According to PBEsol, the In2Al3P5(100) surface (space group Imm2) (d_slab = 4.0 Å) has a conduction band minimum below the vacuum level of 3.7 eV.

At the PBE level, a neutral N interstitial in wurtzite AlN (space group P63mc) (48-atom cell) shows a total magnetic moment per cell of 1 Bohr magnetons and a largest atomic spin magnetic moment of 0.378 Bohr magnetons.